First-principles data

Formula  System  Functional  Remark  Result
initially bare Cu(110), after adsorbing 8.4 S per nm²  0.72 nm² cell  r2SCAN+rVV10  a rebuilt layer, which a real surface needn't reach  mean net atomic charge (Bader) before modification, surface Cu that gains 1 added S neighbors 0.00 e; mean Bader charge of surface Cu bonded to 1 added S, after modification 0.14 e; ⟨d(Cu–Cu)⟩ of the intact back bonds before modification for surface Cu bonded to 1 of the added S atoms 2.506 Å; mean Cu–Cu back-bond length after modification, intact back bonds of surface Cu bonded to 1 added S 2.539 Å
amorphous SiO₂ with free OH (rearranged, 2.8 HF adsorbed per nm²)  periodic surface cell, 1.45 nm² in area  r2SCAN+rVV10  a rebuilt layer, which a real surface needn't reach; one patch of a glass that a learned potential made  average Bader atomic charge before the modification, for lifted surface Si bonded to 1 of the added F 3.35 e; mean Bader charge after the modification, lifted surface Si bonded to 1 F of the added atoms 3.36 e; average pre-modification Si–O bond distance over the unbroken backbonds of lifted surface Si coordinated to 1 added F 1.627 Å; d_avg of uncleaved silicon–oxygen back bonds once the surface is modified (lifted surface Si carrying 1 added F) 1.618 Å
amorphous Ta₂O₅ with OH (rearranged, 1.6 HF adsorbed per nm²)  periodic surface cell, 1.27 nm² in area  r2SCAN+rVV10  one patch of a glass that a learned potential made  mean net atomic charge (Bader) before modification, surface O that gains 1 added H neighbors -1.20 e; mean Bader charge of surface O bonded to 1 added H, after modification -1.24 e; average initial length of the O–Ta back bonds left unbroken by the modification, for surface O atoms that bond to 1 added H 1.948 Å; mean O–Ta back-bond length after modification, intact back bonds of surface O bonded to 1 added H 2.100 Å
initially bare (100) surface of MgO after replacing 5.7 O per nm² with 2 Cl each  periodic surface cell, 1.41 nm² in area  r2SCAN+rVV10  a rebuilt layer, which a real surface needn't reach  average Bader atomic charge before the modification, for lifted surface Mg bonded to 4 of the added Cl 1.74 e; mean Bader charge after the modification, lifted surface Mg bonded to 4 Cl of the added atoms 1.74 e; average pre-modification Mg–O bond distance over the unbroken backbonds of lifted surface Mg coordinated to 4 added Cl 2.098 Å; d_avg of uncleaved magnesium–oxygen back bonds once the surface is modified (lifted surface Mg carrying 4 added Cl) 1.937 Å
OH-covered am-Al₂O₃ in a rearranged geometry, with 0.9 × 10¹⁴ OH/cm² replaced by Br  periodic surface cell, 1.11 nm² in area  r2SCAN+rVV10  one patch of a glass that a learned potential made  mean net atomic charge (Bader) before modification, surface Al that gains 1 added Br neighbors 2.57 e; mean Bader charge of surface Al bonded to 1 added Br, after modification 2.54 e; average initial length of the Al–O back bonds left unbroken by the modification, for surface Al atoms that bond to 1 added Br 1.824 Å; mean Al–O back-bond length after modification, intact back bonds of surface Al bonded to 1 added Br 1.805 Å
(0001)-oriented β-phase Si₃N₄ with surface densities of 6.0 F/nm² and 6.0 NH/nm², onto which 2.7 HF/nm² have then adsorbed  periodic surface cell, 1.50 nm² in area  r2SCAN+rVV10  a rebuilt layer, which a real surface needn't reach  average Bader atomic charge before the modification, for lifted surface Si bonded to 3 of the added F 3.27 e; mean Bader charge after the modification, lifted surface Si bonded to 3 F of the added atoms 3.36 e; average pre-modification Si–N bond distance over the unbroken backbonds of lifted surface Si coordinated to 3 added F 1.714 Å; d_avg of uncleaved silicon–nitrogen back bonds once the surface is modified (lifted surface Si carrying 3 added F) 1.783 Å
initially bare Ni(100), after adsorbing 4.2 H per nm²  0.96 nm² cell  r2SCAN+rVV10  a rebuilt layer, which a real surface needn't reach  mean net atomic charge (Bader) before modification, surface Ni that gains 1 added H neighbors -0.01 e; mean Bader charge of surface Ni bonded to 1 added H, after modification 0.06 e; ⟨d(Ni–Ni)⟩ of the intact back bonds before modification for surface Ni bonded to 1 of the added H atoms 2.428 Å; mean Ni–Ni back-bond length after modification, intact back bonds of surface Ni bonded to 1 added H 2.489 Å
F/Mo(100) with 15.2 F atoms nm⁻² adsorbed on the originally clean surface  periodic surface cell, 0.79 nm² in area  r2SCAN+rVV10  r2SCAN+rVV10's magnetism here may be an artefact  mean net atomic charge (Bader) before modification, surface Mo that gains 3 added F neighbors -0.10 e; mean Bader charge of surface Mo bonded to 3 added F, after modification 1.00 e; ⟨d(Mo–Mo)⟩ of the intact back bonds before modification for surface Mo bonded to 3 of the added F atoms 2.713 Å; mean Mo–Mo back-bond length after modification, intact back bonds of surface Mo bonded to 3 added F 2.879 Å
initially bare monoclinic ZrO2(-111), after replacing 0.8 O per nm² by 2 Br each  1.33 nm² cell  r2SCAN+rVV10  -  mean net atomic charge (Bader) before modification, surface Zr that gains 1 added Br neighbors 2.65 e; mean Bader charge of surface Zr bonded to 1 added Br, after modification 2.62 e; average initial length of the Zr–O back bonds left unbroken by the modification, for surface Zr atoms that bond to 1 added Br 2.169 Å; mean Zr–O back-bond length after modification, intact back bonds of surface Zr bonded to 1 added Br 2.154 Å
initially bare amorphous InGaZnO4, after replacing 12.0 O per nm² by S  1.16 nm² cell  r2SCAN+rVV10  a rebuilt layer, which a real surface needn't reach; one patch of a glass that a learned potential made; the slab may be too thin  mean net atomic charge (Bader) before modification, surface In that gains 1 added S neighbors 1.95 e; mean Bader charge of surface In bonded to 1 added S, after modification 1.88 e; average initial length of the In–O back bonds left unbroken by the modification, for surface In atoms that bond to 1 added S 2.166 Å; mean In–O back-bond length after modification, intact back bonds of surface In bonded to 1 added S 2.139 Å
restructured bare (001) surface of monoclinic HfO₂ following exchange of 5.7 oxygen atoms per nm² for 2 Cl apiece  periodic surface cell, 1.05 nm² in area  r2SCAN+rVV10  a rebuilt layer, which a real surface needn't reach  mean net atomic charge (Bader) before modification, surface Hf that gains 2 added Cl neighbors 2.66 e; mean Bader charge of surface Hf bonded to 2 added Cl, after modification 2.66 e; average initial length of the Hf–O back bonds left unbroken by the modification, for surface Hf atoms that bond to 2 added Cl 2.114 Å; mean Hf–O back-bond length after modification, intact back bonds of surface Hf bonded to 2 added Cl 2.061 Å
surface formed by adsorbing HBr on bare rutile TiO₂(110) at an areal density of 7.8 nm⁻²  periodic surface cell, 1.15 nm² in area  r2SCAN+rVV10  sensitive to the slab's thickness  mean net atomic charge (Bader) before modification, surface O that gains 1 added H neighbors -1.04 e; mean Bader charge of surface O bonded to 1 added H, after modification -1.23 e; average initial length of the O–Ti back bonds left unbroken by the modification, for surface O atoms that bond to 1 added H 1.817 Å; mean O–Ti back-bond length after modification, intact back bonds of surface O bonded to 1 added H 1.970 Å
Br/Pt(111) with 15.0 Br atoms nm⁻² adsorbed on the originally clean surface  periodic surface cell, 0.80 nm² in area  r2SCAN+rVV10  a rebuilt layer, which a real surface needn't reach; r2SCAN+rVV10's magnetism here may be an artefact  average Bader atomic charge before the modification, for lifted surface Pt bonded to 6 of the added Br -0.06 e; mean Bader charge after the modification, lifted surface Pt bonded to 6 Br of the added atoms 0.59 e
Si(111), with one H on each top Si atom, after adsorbing 1.7 HF per nm²  1.15 nm² cell  r2SCAN+rVV10  a rebuilt layer, which a real surface needn't reach  average Bader atomic charge before the modification, for lifted surface Si bonded to 2 of the added F 0.67 e
rearranged form of bare C54-TiSi2(001), after adsorbing 15.3 Cl per nm²  periodic surface cell, 1.57 nm² in area  r2SCAN+rVV10  a rebuilt layer, which a real surface needn't reach  mean net atomic charge (Bader) before modification, surface Ti that gains 1 added Cl neighbors 1.26 e; mean Bader charge of surface Ti bonded to 1 added Cl, after modification 1.34 e; average initial length of the Ti–Si back bonds left unbroken by the modification, for surface Ti atoms that bond to 1 added Cl 2.680 Å; mean Ti–Si back-bond length after modification, intact back bonds of surface Ti bonded to 1 added Cl 2.732 Å
initially bare RuAl(110), after adsorbing 1.0 N per nm²  1.00 nm² cell  r2SCAN+rVV10  r2SCAN+rVV10's magnetism here may be an artefact  mean net atomic charge (Bader) before modification, surface Ru that gains 1 added N neighbors -1.83 e; mean Bader charge of surface Ru bonded to 1 added N, after modification -1.03 e; average initial length of the Ru–Al back bonds left unbroken by the modification, for surface Ru atoms that bond to 1 added N 2.577 Å; mean Ru–Al back-bond length after modification, intact back bonds of surface Ru bonded to 1 added N 2.644 Å